First-principles data

1. GaF3 in the amorphous phase, ligand transfer F* + SiCl2(CH3)2 → Cl* + SiFCl(CH3)2, which hands Cl to a top Ga atom (originally bonded to 5 F), 1.39 nm² cell: r2SCAN+rVV10 (remark: one site of one small amorphous model) Bader charge of the reacting F atom at the transition state -0.83 e, Bader charge of the reacting Ga atom at the transition state 2.11 e, Bader charge of the reacting Si atom at the transition state 2.94 e, Bader charge of the reacting Cl atom at the transition state -0.57 e
2. RuAl(110) with 9.0 fluorine atoms per square nanometre on the terrace, etch step *RuF3 + *F → RuF4(g) (the Ru is an adatom, and takes F from the terrace), 1.00 nm² cell: r2SCAN+rVV10 (remark: other bonds change too; r2SCAN+rVV10's magnetism here may be an artefact; the saddle may be that of another motion) Bader charge of the reacting F atom at the transition state -0.87 e
3. fluorinated beta-Ga2O3(010), 11.6 F/nm², ligand transfer F* + Si(CH3)3(NMe2) → NMe2* + SiF(CH3)3, which hands NMe2 to a top Ga atom (originally bonded to 3 F and 2 O), 1.37 nm² cell: r2SCAN+rVV10 (remark: the surface is metastable, as it has a lower form) Bader charge of the reacting F atom at the transition state -0.85 e, Bader charge of the reacting Si atom at the transition state 2.98 e, Bader charge of the reacting N atom at the transition state -1.17 e